Simulation summary

InGaTe5 [I-4] / r2SCAN (remark: doubtful: it includes the strain energy of another functional's geometry) / ΔH_mix relative to Ga2Te5 (I4/m) and In2Te5 (I4/m) 4.819 meV per atom
Zn2GeSiN4 [Pc] / PBE / electron effective mass 0.25 mₑ